Computed values

PET-OMat-S (machine-learned potential) predicts that trigonal Rb2LiCrI6 (P-3m1) has a bulk modulus B of 8 GPa.
DFT-PBEsol gives monoclinic Al6P5As (C2) a bulk modulus B of 84 GPa.
Stillinger-Weber (force field) gives orthorhombic HgZn4S4Se (Imm2) a bulk modulus B of 79 GPa.
DFT-HSE06 predicts that monoclinic AlB2AsPSb (Cm) has a bulk modulus B of 105 GPa.
DFT-HSE06 gives trigonal BaZnO2 (P3_121) a bulk modulus B of 92 GPa.
PET-OMAD-S (machine-learned potential) gives orthorhombic Pd2CuAl (Pmmm) (remark: doubtful: it relaxed to a cell whose proportions differ from the given one's by over 8%) a bulk modulus B of 167 GPa.
DFT-PBEsol gives hexagonal Hf3RhAu2Al3 (P-62m) a bulk modulus B of 160 GPa.
DFT-PBEsol gives monoclinic Sr2AlGeAs (P2_1/m) a bulk modulus B of 32 GPa.
DFT-PBEsol predicts that orthorhombic CsRbKCdF5 (Imm2) has a bulk modulus B of 36 GPa.
DFT-PBEsol predicts that CaCu2Si (P63/mmc) has a bulk modulus B of 74 GPa.
DFT-r2SCAN gives Mg3RuPd2In2Ge (Amm2) a bulk modulus B of 99 GPa.
PET-MAD-S 1.6 (machine-learned potential) gives tetragonal TiPdSi2 (P4/mmm) a bulk modulus B of 143 GPa.